Simulation summary

DFT-PBEsol run on Mg-Ti-Pt compound MgTiPt2 (Fm-3m, cubic), (111) face finished: γ_surf = 1.6 J/m^2
r2SCAN+rVV10 run on RbGaSe2 (C2/c), (110) surface finished: γ_surf = 0.2 J/m^2
r2SCAN+rVV10 run on Ca4Mg2S3Sb2 (01-13) surface (P-3m1, trigonal) finished: γ_surf = 0.5 J/m^2
DFT-r2SCAN run on Ba3MgO8Si2 (2-1-11) surface (P-3, trigonal) (remark: may be polar) finished: γ_surf = 1.1 J/m^2
r2SCAN+rVV10 run on cesium silver vanadium telluride Cs2AgVTe4 (Fddd, orthorhombic), (013) face finished: γ_surf = 0.2 J/m^2
DFT-r2SCAN run on scandium indium oxide ScInO3 (R3c, rhombohedral), (11-20) face finished: γ_surf = 1.6 J/m^2
DFT-r2SCAN run on Ir8NaO48Sr15Ta8 (1-10) surface (P1, triclinic) finished: γ_surf = 1.4 J/m^2
DFT-r2SCAN run on titanium copper oxide Ti3Cu16O (P-3, trigonal), (0001) face finished: γ_surf = 1.5 J/m^2
DFT-r2SCAN run on O12Te3Y2 (100) surface (Pbcn, orthorhombic) finished: γ_surf = 0.4 J/m^2
DFT-r2SCAN run on CaS5Si2 (100) surface (C2/m, monoclinic) (remark: perhaps lowered by a distortion) finished: γ_surf = 0.3 J/m^2
DFT-r2SCAN run on zinc beryllium telluride Zn2Be3Te5 (P21, monoclinic), (30-4) face finished: γ_surf = 0.3 J/m^2
r2SCAN+rVV10 run on YAl3Te6 (P2/m), (110) surface (remark: may be polar) finished: γ_surf = 0.4 J/m^2